Ca2NiC4 (Ibam) / r2SCAN / effective mass of electrons: 0.45 m₀
hexagonal Ir₂Sn₃ (P6₃/mmc) / r2SCAN / ε2^inter(3 eV): 13 / ε2^inter(5 eV): 9.2